Simulation summary

PBEsol predicts that interstitial O at the Σ3 (112)[1-10] symmetric tilt grain boundary in fluorite CoSi2 (one solute atom per 1.04 nm²) (remark: not checked against measurements) has a segregation energy from an interstitial site in bulk CoSi2 (negative if bound) (most stable site) of -1.46 eV.

HSE06 on r2SCAN geometries predicts that an In atom (bonded to 5 O; 3.91 Å from the defect) at interstitial H (charge -1; as H on metal; nearest metals Zn at 1.8 Å, In at 2.0 Å, Ga at 2.8 Å, Ga at 3.1 Å and In at 3.2 Å) in amorphous InGaZnO4 (a-InGaZnO4) (remark: such values missed their lab check, which had only other elements; a learned potential made the glass; usually not the lowest form at this charge) has a quadrupole coupling C_Q of ¹¹⁵In of -187 MHz.

optB88-vdW//rev-vdW-DF2 gives the reaction CN* → C* + N* on Si-terminated Mo3Si(110) (remark: not checked against measurements) a reaction energy (each species adsorbed separately) of 0.36 eV.

HSE06 gives Mo-substitutional Zr in freestanding ML 2H-MoTe2 (remark: a charge is only barely stable; such values missed their lab check) a transition level above valence band (+1/0) of 0.00 eV, a transition level below conduction band (+1/0) of 1.56 eV and a transition level relative to the vacuum level (+1/0) of -5.21 eV.

LAK on r2SCAN geometries predicts that an In atom (neighbours O at 2.09, 2.12, 2.16, 2.22 and 2.58 Å; nearest metal Zn at 3.00 Å; 2.09 Å from the defect) with the most spin in its sphere at an O vacancy (charge +1; the missing O was bonded to 3 In and 1 Zn; nearest metals Zn at 1.8 Å, In at 2.1 Å, In at 2.1 Å, In at 2.9 Å and In at 3.1 Å) in In-Zn-O in the amorphous phase (In:Zn at. ratio 1:1) (remark: a learned potential made the glass; it may ionize in a larger cell; this form is never the stable one in HSE06) has a net s spin on the atom (in its PAW sphere) of 0.051 electrons, a net p spin on the atom (in its PAW sphere) of 0.043 electrons and a net d spin on the atom (in its PAW sphere) of 0.010 electrons.

HSE06 gives Mn on Ga's site next to a vacancy of Ga in wurtzite GaN in P63mc (net spin 4 μB at charge +1 and 5 μB at charge 0) (remark: the spin is unsure; a lower electronic state was found; such values missed their lab check) a relaxation energy (charge +1, from the geometry of charge 0) of 0.66 eV, a Huang Rhys factor (charge +1, from the geometry of charge 0) of 11, an effective phonon energy (charge +1, along the +1/0 configuration coordinate) of 54 meV, a relaxation energy (charge 0, from the geometry of charge +1) of 0.78 eV, a Huang Rhys factor (charge 0, from the geometry of charge +1) of 14 and an effective phonon energy (charge 0, along the +1/0 configuration coordinate) of 53 meV.

RPBE//rev-vdW-DF2 gives CH3CCHC(CH3)O* → CH3CCHCCH3* + O* on Al/Rh-terminated RhAl(110) an activation barrier from the adsorbed reactant of 0.69 eV.

transition-state theory on rev-vdW-DF2//r2SCAN+rVV10 predicts that the etch step (*Ge)2(*SiH)GeH + H2O(g) + H2O(g) → (*Ge)2(*SiH)Ge(OH) + H2(g) + H2O(g) (H2O replacing H, with a second H2O as the proton's relay) on Si0.5Ge0.5(100) 2×1 with a single H bonded to each dimer atom (1.22 nm² cell) (remark: r2SCAN+rVV10 missed its lab check on barriers; one random arrangement of the alloy) has a log10 of the rate constant of crossing the barrier in s⁻¹ (from the adsorbed state, 25 °C) of -12.7, a log10 of the rate constant of crossing the barrier in s⁻¹ (from the adsorbed state, 250 °C) of -2.9 and a log10 of the rate constant of crossing the barrier in s⁻¹ (from the adsorbed state, 600 °C) of 2.3.